Simulation summary

compound; case; theory; remark; energy of the crystal that it was cut from relative to the bulk monoclinic (P21/c) phase [meV per cation]; vacuum level at the polarization's positive face minus that at its negative face [eV]
a free-standing (111) film of 5 cation layers cut from polar orthorhombic (Pca21) ZrO2; polar axis c, 1×2 cell, with 1 × (F⁻ added on the positive face and O replaced by F on the negative face) per 92 Å² cell; LDA on r²SCAN+rVV10 geometries; not checked against measurements; 40.1; -0.49